Formula  System  Method  Remark  Segregation energy from a substitutional site in bulk Cu (negative if bound) (most stable site) [eV]
rhenium at the Σ5 (310)[001] symmetric tilt grain boundary in fcc copper  areal solute density 1/0.81 nm⁻²  RPBE  the same calculation in r2SCAN missed its lab check  -0.15